DFT results

Crystal	Theory	Remark	Defect segregation energy with respect to bulk TiN (negative = bound) [eV]
diffusion of the interstitial Al along the Σ3 (111)[1-10] symmetric tilt grain boundary in rock-salt TiN	RPBE	not checked against measurements	-0.16